Simulation summary

Calculations on the metal atom (of those within 4 Å) whose 1s level changes most at interstitial H (charge +1) in amorphous In-Ga-Zn-O (In:Ga:Zn = 4:1:1) with HSE06 ΔSCF on r2SCAN geometries (remark: not checked against measurements; a learned potential made the glass; some sites aren't minima in HSE06; some sites include a lasting rearrangement of the glass) yield an intersite spread in the chemical shift of the In 3d photoelectron binding energy (1σ, restricted to the 13 sites where that atom is In) of 0.29 eV.

Calculations on the nearest metal to an H on metal at interstitial H (charge -1) in amorphous In-Ga-Zn-O (In:Ga:Zn = 2:1:2) with r2SCAN ΔSCF (remark: not checked against measurements; a learned potential made the glass; some sites aren't minima in HSE06; some sites include a lasting rearrangement of the glass; most sites probably have a lower form) yield an intersite spread in the chemical shift of the In 3d photoelectron binding energy (1σ, restricted to the 4 sites where that atom is In) of 0.25 eV.

Calculations on the nearest metal to an H on metal at an O vacancy holding one H (charge -1; with two electrons trapped on metals) in a-InGaZnO4 (low density, 4.75 g/cc) with LAK ΔSCF on r2SCAN geometries (remark: not checked against measurements; a learned potential made the glass; some sites may ionize in a larger cell; some sites aren't minima in HSE06; most sites are probably less stable than at charge +1) yield an intersite spread in the chemical shift of the In 3d photoelectron binding energy (1σ, restricted to the 4 sites where that atom is In) of 0.34 eV.

With LAK ΔSCF on r2SCAN geometries, we obtain for the nearest metal to an H on metal at an O vacancy holding two H (charge +2) in amorphous In-Ga-Zn-O (In:Ga:Zn = 4:2:3) (remark: not checked against measurements; a learned potential made the glass) an intersite spread in the chemical shift of the In 3d photoelectron binding energy (1σ, restricted to the 4 sites where that atom is In) of 0.24 eV.